Calculated properties

optB88-vdW predicts that BeCd4S5 (I-4) has a calculated minimum direct energy gap of 1.407 eV.
r²SCAN predicts that BeZn2STe2 (P63mc) (+1.5% biaxial strain in the (11-20) plane) has a calculated minimum direct energy gap of 0.861 eV.
mBEEF gives Cs2TeO4 (caesium tellurate) (I4/mmm) a calculated minimum direct energy gap of 2.240 eV.
TASK gives ordered Sn0.25Si0.75 (P3m1) a calculated minimum direct energy gap of 0.786 eV.
WC predicts that In3Ga2P2As3 (C2) has a calculated minimum direct energy gap of 0.284 eV.
evGW0@r2SCAN predicts that Mg2CdZn3Te6 (P3m1) (+0.8% biaxial strain in the (0001) plane) has a calculated minimum direct energy gap of 2.445 eV.
PBE0-1/3 gives Fr2TlScCl6 (Fm-3m) a calculated minimum direct energy gap of 6.230 eV.
HSE06 predicts that K3In2Br5 (I4/mmm) has a calculated minimum direct energy gap of 2.411 eV.
When SrTaNO2 (perovskite, I4/mcm) is measured, the optical gap is 2.1 eV (powder, 298 K, diffuse reflectance onset). HSE06 predicts that SrTaNO2 (P4mm) has a calculated minimum direct energy gap of 2.718 eV.
HSE06 predicts that OsSi4P4 (P1) (+3% uniaxial strain along [010]) has a calculated minimum direct energy gap of 2.590 eV.
In experiments on unstrained WSe2 (2H, P63/mmc), the smallest direct gap is 1.71 eV (77 K, A exciton transition energy, exciton binding not added). RS-DDH predicts that 3R-tungsten(IV) selenide (R3m) (+0.5% (0001) biaxial strain) has a calculated minimum direct energy gap of 1.937 eV.
HSE06 predicts that Y2ScInN4 (P4mm) (-1% (001) biaxial strain) has a calculated minimum direct energy gap of 1.437 eV.
SCAN+rVV10 predicts that CsMgP (P4/nmm) has a calculated minimum direct energy gap of 1.605 eV.
sX-LDA predicts that B2AsSb (R3m) (+2.4% (0001) biaxial strain) has a calculated minimum direct energy gap of 1.305 eV.
LDA predicts that Ga3PAs2 (P63mc) has a calculated minimum direct energy gap of 0.741 eV.
PBEsol predicts that RbAgTe (P63/mmc) has a calculated minimum direct energy gap of 0.433 eV.
Experiment gives unstrained SiC (3C, F-43m) a smallest direct gap of 6.0 eV (298 K). HSE06 predicts that beta-carborundum ((111) plane strained biaxially by +4.5%, remaining dimensions unchanged) has a calculated minimum direct energy gap of 5.296 eV.
As measured, CdO (Fm-3m) has a smallest direct gap of 2.3 eV (approximate). r2SCAN+rVV10 predicts that rock-salt cadmium(II) oxide (remark: doubtful: the gap is so narrow that the bands may be crossed or inverted) has a calculated minimum direct energy gap of 1.360 eV.
As measured, ZnSe (F-43m) has a band gap of 2.58 eV (298 K, direct). PBEsol0 predicts that ZnSe (zinc(II) selenide) (R3m) has a calculated minimum direct energy gap of 2.980 eV.
r²SCAN gives AgZn2InSe4 (I-42m) a calculated minimum direct energy gap of 0.954 eV.
r²SCAN predicts that K2NaInI4 (P2/m) (+1.5% [010] uniaxial strain) has a calculated minimum direct energy gap of 3.218 eV.
B3PW91 predicts that In5AlAs2Sb4 (P3m1) ((0001) plane strained biaxially by +2%, remaining dimensions unchanged) has a calculated minimum direct energy gap of 0.420 eV.
HSE12s predicts that K2LiIrCl6 (I4/m) has a calculated minimum direct energy gap of 3.599 eV, a m_h* (harmonic average over directions) of 2.689 mₑ, a shear modulus (VRH average) of 9.70 GPa, a polycrystalline Young's modulus (Hill) of 25.87 GPa, an elastic stiffness c11 of 46.05 GPa and an elastic stiffness c12 of 14.98 GPa.
HSE06 predicts that HfFeIrAl (F-43m) has a calculated minimum direct energy gap of 1.533 eV, a shear modulus (VRH average) of 141.0 GPa, a polycrystalline Young's modulus (Hill) of 347.1 GPa, an elastic stiffness c11 of 380.6 GPa, an elastic stiffness c12 of 132.2 GPa and an elastic stiffness c44 of 153.5 GPa.
rMGGAC predicts that PbBiO2I (lead bismuth oxyiodide) (I4mm) has a calculated minimum direct energy gap of 2.768 eV.
HSE06 predicts that LiScAuAl (F-43m) (lattice fixed to that of LiScAuGa) has a calculated minimum direct energy gap of 1.523 eV.
HSE06 gives GaAl3Sb3As (Pmm2) (+0.75% (100) biaxial strain) a calculated minimum direct energy gap of 1.184 eV, a strain energy of 1.226 meV/atom and a direction-averaged in-plane stress σ_ip (positive for tension) of 0.943 GPa.
HSE06 gives KMgRhCl6 (P312) (on the lattice of RbMgRhCl6) a calculated minimum direct energy gap of 3.632 eV.
rSCAN gives AuNCO (Cmcm) a calculated minimum direct energy gap of 1.753 eV.
HSE06 gives SnGeSeTe (R3m) (+1.5% biaxial strain in the (0001) plane) a calculated minimum direct energy gap of 0.730 eV.
GW (G0W0 from HSE06) predicts that Cs2AgIrCl6 (P-3m1) has a calculated minimum direct energy gap of 4.816 eV.
Experimentally, unstrained TiO2 (anatase, I41/amd) has a smallest direct gap of 3.5 eV. vdW-DF-cx gives TiO2 (C2/m) (on the lattice of ZrO2) a calculated minimum direct energy gap of 2.017 eV.